{"formula": "triclinic PdSe₂F₂", "sg": "P1̄", "xc": "HSE", "calculated smallest direct gap [eV]": 0.977}
{"formula": "monoclinic Cd₂Al₂SiGeO₈F₂", "sg": "C2", "xc": "DD-PBE0", "calculated smallest direct gap [eV]": 5.849}